Computed values

| Formula | System | Theory | Remark | Thermochemical onset at 0 K [eV] |
|---|---|---|---|---|
| gas-phase dissociative ionization e⁻ + SiMe2(CF3) → SiMe2⁺ + CF3 + 2 e⁻ | - | ωB97M-V//ωB97X-D3(BJ) | not checked against measurements | 10.38 |
| electron-induced dipolar dissociation of gaseous IrCl(CO)₃ into Cl⁻ and Ir(CO)₃⁺ | - | r2SCAN-D4//ωB97X-D3(BJ) | not checked against measurements | 8.30 |
| SiCl₂I + Br⁺ + 2e⁻ channel in the electron ionization of gas-phase SiCl₂BrI | - | CCSD(T)//ωB97X-D3(BJ) | not checked against measurements | 15.45 |
| gas-phase ion-pair formation e⁻ + InCl(NEtMe) → In(NEtMe)⁺ + Cl⁻ + e⁻ | - | ωB97M-V//ωB97X-D3(BJ) | not checked against measurements | 5.68 |
| the gas-phase dissociative ionization e⁻ + MeOH → OCH3 + H⁺ + 2 e⁻ | parent molecule: methanol | PBE0-D3(BJ)//ωB97X-D3(BJ) | - | 17.83 |
| gas-phase dissociative electron attachment e⁻ + Ga(EtCp)Me2 → GaMe2 + EtCp⁻ | - | B2GP-PLYP-D3(BJ)//ωB97X-D3(BJ) | not checked against measurements | 1.31 |
| the gas-phase dissociative ionization e⁻ + SO2Cl → SOCl⁺ + O + 2 e⁻ | - | PBE0-D3(BJ)//ωB97X-D3(BJ) | not checked against measurements | 13.28 |
| the gas-phase dissociative electron attachment e⁻ + AlH3(AsH3) → AlH2(AsH3) + H⁻ | - | ωB97M-V//ωB97X-D3(BJ) | not checked against measurements | 2.92 |
| gas-phase dissociative electron attachment e⁻ + Al(OiPr) → Al⁻ + OiPr | - | ωB97M-V//ωB97X-D3(BJ) | not checked against measurements | 4.82 |
| the gas-phase dissociative ionization e⁻ + Si(NMe2)2(OiPr) → Si(NMe2)2⁺ + OiPr + 2 e⁻ | - | B2GP-PLYP-D3(BJ)//ωB97X-D3(BJ) | not checked against measurements | 10.42 |
| gas-phase dissociative electron attachment e⁻ + GaMe(SiMe3) → Ga(SiMe3)⁻ + CH3 | - | B2GP-PLYP-D3(BJ)//ωB97X-D3(BJ) | not checked against measurements | 1.32 |
| the gas-phase dissociative electron attachment e⁻ + HfCp2F2 → HfCpF2 + Cp⁻ | - | r2SCAN-D4//ωB97X-D3(BJ) | not checked against measurements | 2.12 |
| CH₃CF⁺ formation from gas-phase CH₃CF₂ (e⁻ + CH₃CF₂ → CH₃CF⁺ + F + 2e⁻) | parent molecule: 1,1-difluoroethyl radical | r2SCAN-D4//ωB97X-D3(BJ) | not checked against measurements | 13.57 |
| Ta(OH)₂⁻ + O dissociation channel of electron attachment to an isolated TaO(OH)₂ molecule | - | CCSD(T)//ωB97X-D3(BJ) | not checked against measurements | 7.34 |
| HCN + H⁺ + 2e⁻ channel in the electron ionization of gas-phase HCNH | parent molecule: iminomethyl radical | ωB97M-V//ωB97X-D3(BJ) | not checked against measurements | 14.24 |
| the gas-phase ion-pair formation e⁻ + MoH2Cl3 → MoHCl3⁺ + H⁻ + e⁻ | - | B2GP-PLYP-D3(BJ)//ωB97X-D3(BJ) | not checked against measurements | 10.10 |
| electron-induced dipolar dissociation of gaseous BiOCl into O⁻ and BiCl⁺ | - | r2SCAN-D4//ωB97X-D3(BJ) | not checked against measurements | 10.27 |
| gas-phase DEA reaction Rh(O)H + e⁻ → RhH + O⁻ | - | r2SCAN-D4//ωB97X-D3(BJ) | not checked against measurements | 2.67 |
| gas-phase dissociative ionization e⁻ + Hthd → thd⁺ (rearranged) + H + 2 e⁻ | parent molecule: 2,2,6,6-tetramethyl-3,5-heptanedione (enol), thd: the neutral radical of the 2,2,6,6-tetramethyl-3,5-heptanedionato ligand | PBE0-D3(BJ)//ωB97X-D3(BJ) | - | 10.21 |
| gas-phase dissociative ionization e⁻ + PGMEA → CH3OCH2C(CH3)OC(O)CH3⁺ + H + 2 e⁻ | parent molecule: 1-methoxy-2-propyl acetate | PBE0-D3(BJ)//ωB97X-D3(BJ) | - | 10.24 |
| electron-induced dipolar dissociation of gaseous GeCl(OH)₃ into Cl⁻ and Ge(OH)₃⁺ | - | B2GP-PLYP-D3(BJ)//ωB97X-D3(BJ) | not checked against measurements | 8.23 |
| LaClBr⁺ formation from gas-phase LaCl₂Br (e⁻ + LaCl₂Br → LaClBr⁺ + Cl + 2e⁻) | - | B2GP-PLYP-D3(BJ)//ωB97X-D3(BJ) | not checked against measurements | 11.18 |
| the gas-phase ion-pair formation e⁻ + CoH(CO)4 → Co(CO)4⁺ + H⁻ + e⁻ | - | ωB97M-V//ωB97X-D3(BJ) | not checked against measurements; far from the other functionals; the double hybrid and the other functionals disagree; a ground state's spin is unsure | 8.75 |
| gas-phase dissociative ionization e⁻ + SiCl2(OEt) → SiCl(OEt) + Cl⁺ + 2 e⁻ | - | B2GP-PLYP-D3(BJ)//ωB97X-D3(BJ) | not checked against measurements | 15.57 |
| gas-phase ion-pair formation e⁻ + pyrrole → C4H4N⁺ (SMILES C1=C[N]C=C1) + H⁻ + e⁻ | - | ωB97M-V//ωB97X-D3(BJ) | not checked against measurements; a ground state's spin is unsure | 12.29 |
| gas-phase dissociative electron attachment e⁻ + AlH2(iBu) → AlH2 + iBu⁻ | - | CCSD(T)//ωB97X-D3(BJ) | not checked against measurements | 3.23 |
| gas-phase ion-pair formation e⁻ + ZnCl(hfac) → ZnCl⁺ + hfac⁻ + e⁻ | hfac: hexafluoroacetylacetonato | r2SCAN-D4//ωB97X-D3(BJ) | not checked against measurements | 9.31 |
| gas-phase dissociative ionization e⁻ + Se(iPr) → Se + iPr⁺ + 2 e⁻ | - | PBE0-D3(BJ)//ωB97X-D3(BJ) | not checked against measurements | 9.91 |
| the gas-phase dissociative ionization e⁻ + Cr(OH) → Cr + OH⁺ + 2 e⁻ | - | r2SCAN-D4//ωB97X-D3(BJ) | not checked against measurements | 16.61 |
| gas-phase DEA reaction ZrH₂Cl + e⁻ → ZrH₂ + Cl⁻ | - | ωB97M-V//ωB97X-D3(BJ) | not checked against measurements; a structure keeps a stray imaginary mode | 1.77 |
| gas-phase dissociative electron attachment e⁻ + HfMe(NMe2) → HfMe + NMe2⁻ | - | CCSD(T)//ωB97X-D3(BJ) | not checked against measurements; the spin-orbit correction may lower a closed shell slightly too much | 3.59 |
| electron-induced dipolar dissociation of gaseous SiH₂ClI into H⁻ and SiHClI⁺ | - | ωB97M-V//ωB97X-D3(BJ) | not checked against measurements | 10.53 |